DFT results

Crystal	Space group	Theory	Remark	InGa$_2$AlO$_6$–InSc$_2$AlO$_6$ mixing energy (Cm endmembers as reference) [meV per atom]
InScGaAlO6	Cm	WC	doubtful: it includes the strain energy of another functional's geometry	-52.34